{"compound": "a-Ga-Zn-O (cation ratio Ga:Zn = 5:1)", "system": "Ga atom (bonded to 4 O; 2.25 Å from the defect) at an O vacancy (charge +2; the missing O was bonded to 3 Ga; nearest metals Ga at 2.3 Å, Ga at 2.3 Å, Ga at 2.9 Å, Ga at 3.0 Å and Zn at 3.3 Å)", "method": "LAK on r²SCAN geometries", "remark": "such values missed their lab check; a learned potential made the glass; includes a lasting rearrangement of the glass", "NQCC C_Q for Ga-71 [MHz]": 35.3}
{"compound": "amorphous In-Ga oxide (In:Ga = 1:2)", "system": "H atom (neighbours Ga at 1.66 Å (which has 4 O), In at 2.10 Å (6 O); nearest O at 2.53 and 2.60 Å) at an O vacancy holding one H (charge 0; as H on metal; the missing O was bonded to 2 In and 2 Ga; nearest metals Ga at 1.7 Å, Ga at 2.3 Å, In at 2.4 Å, In at 2.6 Å and Ga at 3.6 Å)", "method": "r2SCAN meta-GGA", "remark": "a learned potential made the glass; it may ionize in a larger cell; this form is never the stable one in HSE06", "Ns↑ − Ns↓ in the atom's PAW sphere [electrons]": 0.002}
{"compound": "amorphous InGaZnO_x (In/Ga/Zn molar ratio 2/1/3)", "system": "In atom (bonded to 6 O; 2.74 Å from the defect) at interstitial H (charge +1; as a hydroxyl; nearest metals Zn at 2.4 Å, Zn at 2.5 Å, In at 2.5 Å, Ga at 2.7 Å and In at 2.7 Å)", "method": "HSE06 on r²SCAN geometries", "remark": "such values missed their lab check, which had only other elements; a learned potential made the glass; includes a lasting rearrangement of the glass", "quadrupole coupling constant C_Q of ¹¹⁵In [MHz]": 225}
{"compound": "otherwise H-covered Si(110)", "system": "band of the rock of SiH2 bonded to Cl and Ge (one mode per cell) at the reacting site after the step SiH2Cl2(g) → SiH2Cl* + Cl* (at two bonded surface atoms (bare Si and bare Ge)), 1.3 nm² cell", "method": "DFT (PBEsol)", "remark": "not checked against measurements; the product may have lower forms; rough, from few k-points", "per-cell infrared absorption intensity summed over x and y in the surface plane [km/mol]": 0.4}